SCAN gives ordered Hf1.5Zr0.5Si (Fmm2) (remark: doubtful: it includes the strain energy of another functional's geometry) an alloy formation enthalpy from the I4/mcm parent compounds Hf2Si and Zr2Si of 3.274 meV/atom.
SCAN predicts that HfZrSi (Ima2) (remark: doubtful: it includes the strain energy of another functional's geometry) has an alloy formation enthalpy from the I4/mcm parent compounds Hf2Si and Zr2Si of 4.140 meV/atom.